Calculated properties

According to transition-state theory on HSE06-D3(BJ)//r2SCAN+rVV10, the reaction O-H* + Hf(NMe2)4 → O-Hf(NMe2)3* + HNMe2 (Hf(NMe2)4 = tetrakis(dimethylamido)hafnium) at a full inhibitor layer of butyl(dimethylamino)dimethylsilane (bound by SiMe2(nBu)(NMe2) + H* → SiC6H15* + C2H7N; 2.1 per nm²), less one molecule per cell, on a-SiO2 with an OH site density of 4.1 sites/nm² (at a gas pressure of 10 Pa, in a 1.45 nm² simulation cell) (remark: not checked against measurements; from a constrained structure, not a true saddle; one patch of a glass that a learned potential made; the slab has a lower form; with estimated vibrations) has a log₁₀ of the net reaction rate per surface site (s⁻¹) at 150 °C, side reactions ignored of 4.1, a log₁₀ of the net reaction rate per surface site (s⁻¹) at 250 °C, side reactions ignored of 3.6 and a log₁₀ of the net reaction rate per surface site (s⁻¹) at 350 °C, side reactions ignored of 2.3.